intermetallic LaNi₄Au (space group P6̄m2), in the LaNi₄Cu lattice | GGA-PBEsol | mean distance to the nearest neighbour: 2.471 Å | mean distance from the Au site to its 6 nearest neighbours: 2.472 Å
S1 Se3 W2, 2D form, -2% in-plane biaxial strain | GGA-PBE | mean distance to the nearest neighbour: 2.469 Å | height between the outermost atoms: 3.488 Å | shortest distance from W to its first shell of neighbours: 2.402 Å | longest distance from W to its first shell of neighbours: 2.543 Å